Calculated properties

When an O vacancy with added H near the interface of SiO2 on 4H-SiC(11-20) (0.6 Å into the a-SiO2 from interface 1) is calculated with TASK (remark: one site in one model; a metastable level in HSE06; the passivant doesn't stay bonded at the defect; the same calculation in HSE06 missed its lab check), the transition level above valence band of 4H-SiC (+1/0) is 0.78 eV and the transition level above valence band of 4H-SiC (0/-1) is 1.30 eV.